{"formula": "NbTi₂Mo₅", "sg": "I4/mmm", "xc": "PET-OMAD-S (machine-learned potential)", "mean atomic volume [Å^3/atom]": 15.5}
{"formula": "MgCd₃Ge₂O₈", "sg": "R-3m", "xc": "PET-OMat-S+D3(BJ) (machine-learned potential)", "compression modulus [GPa]": 146}
{"formula": "Sc₃NiCu₂", "sg": "Cmmm", "case": "-1.5% biaxial strain in the (001) plane", "xc": "r2SCAN", "lattice constant a [Å]": 4.474, "cell length b [Å]": 13.37, "unit-cell parameter c [Å]": 3.262, "mass per unit volume [g/cm^3]": 5.458, "mean NN distance [Å]": 2.737, "minimum first-shell coordination distance d_min of Cu [Å]": 2.756}
{"formula": "ordered SrS₀.₅Se₀.₅", "sg": "P4/mmm", "case": "-2.25% biaxial strain in the (110) plane", "xc": "HSE06", "calculated E_gap [eV]": 3.15}
{"formula": "Ba₂SiGeO₆", "sg": "P2₁", "xc": "rigid-ion Morse (force field)", "mean atomic volume [Å^3/atom]": 17.1}
{"formula": "Na₂HgSiS₄", "sg": "I-42m", "case": "-4.5% uniaxial strain along [110]", "xc": "HSE06", "calculated lowest direct bandgap [eV]": 2.798, "ΔE vs. the undeformed cell [meV atom⁻¹]": 10.63, "stress along the uniaxial loading direction (positive for tension) [GPa]": -3.130}
{"formula": "Cs3KAg2Sb2", "sg": "Pm", "xc": "HSE06", "frequency of the highest optical mode at Γ in the computed cell [1/cm]": 183.8, "energy of mixing ΔE_mix (reference states: K₂AgSb and Cs₂AgSb, both in space group Cmcm) [meV atom⁻¹]": 10.31}
{"formula": "ordered MgS₀.₅Te₀.₅", "sg": "R3m", "xc": "WC", "remark": "doubtful: it includes the strain energy of another functional's geometry", "energy per atom referenced to the P3m1 structure [meV atom⁻¹]": 7.83}
{"formula": "Pb₄CdTe₂Se₃", "sg": "Cm", "xc": "r2SCAN", "reciprocal of the direction-averaged inverse hole effective mass [m0]": 0.356, "frequency of the highest optical mode at Γ in the computed cell [1/cm]": 139.7}
{"formula": "CaAlSiN₃", "sg": "P2₁", "xc": "r2SCAN", "reciprocal of the direction-averaged inverse hole effective mass [m0]": 1.713}
{"formula": "Bi₂S₂Te", "sg": "C2/m", "case": "-1.5% uniaxial strain along [100]", "xc": "r²SCAN+D3(BJ)", "calculated E_gap [eV]": 1.39}
{"formula": "Ti₇Ge", "sg": "Pm-3", "xc": "HSE06", "remark": "doubtful: it includes the strain energy of another functional's geometry", "E_form [eV per atom]": -0.12}
{"formula": "ordered CdS₀.₅Te₀.₅", "sg": "P-4m2", "case": "+3.6% uniaxial strain along [100]", "xc": "r2SCAN", "unit-cell parameter c [Å]": 6.002, "mass per unit volume [g/cm^3]": 5.265, "mean NN distance [Å]": 2.652, "minimum first-shell coordination distance d_min of Te [Å]": 2.806, "longest Te–neighbour distance in the first coordination sphere [Å]": 2.815, "⟨ε⊥⟩ [%]": -1.333}
{"formula": "Li₃CeBi₂", "sg": "P-3m1", "case": "-1.5% biaxial strain in the (10-10) plane", "xc": "WC", "net spin moment [μB per atom]": 0.16}
{"formula": "SnC₅Si₂", "sg": "I-4", "xc": "PET-OMAD-S (machine-learned potential)", "mean atomic volume [Å^3/atom]": 10.2}
{"formula": "HfZrS4", "sg": "P-3m1", "xc": "LDA", "mean atomic volume [Å^3/atom]": 20.8}
{"formula": "wurtzite GaN", "sg": "P6₃mc", "case": "-1.2% uniaxial strain along [1-100]", "xc": "PBEsol+D3", "calculated lowest direct bandgap [eV]": 1.918, "experiment": "unstrained GaN (P63mc): band gap = 3.36 eV (300 K, direct)"}
{"formula": "Hg7S2Se2Te3", "sg": "C2/m", "xc": "MS1", "density of electronic states g(E) within roughly 0.4 eV on either side of the Fermi level [states/eV per atom]": 0.413}
{"formula": "HfZr₂", "sg": "P-62m", "xc": "HISS", "density of electronic states g(E) within roughly 0.2 eV on either side of the Fermi level [states/eV per atom]": 0.511}
{"formula": "InAsO4", "sg": "I41/amd", "xc": "r2SCAN", "reciprocal of the direction-averaged inverse hole effective mass [m0]": 3.145, "Hill shear modulus [GPa]": 61.94, "VRH Young's modulus [GPa]": 163.7, "C11 [GPa]": 236.1, "C12 [GPa]": 58.93}
{"formula": "AgAuS₂", "sg": "C2/m", "case": "-1% uniaxial strain along [100]", "xc": "r²SCAN+D3(BJ)", "lattice constant a [Å]": 7.450, "cell length b [Å]": 3.523, "unit-cell parameter c [Å]": 6.637, "mass per unit volume [g/cm^3]": 7.697, "mean NN distance [Å]": 2.394, "minimum first-shell coordination distance d_min of Ag [Å]": 2.446}
{"formula": "LaYTl2S4", "sg": "P2/m", "case": "+2.4% biaxial strain in the (001) plane", "xc": "r2SCAN", "remark": "without LO-TO splitting", "highest optical phonon frequency at Γ [1/cm]": 259}
{"formula": "Sc₂AuGa₃", "sg": "P3m1", "xc": "HSE06", "mean atomic volume [Å^3/atom]": 18.4}
{"formula": "Sn₂OFBr", "sg": "Cmme", "case": "+5.4% shear strain between [010] and [001]", "xc": "r2SCAN", "static dielectric constant κ": 38.9}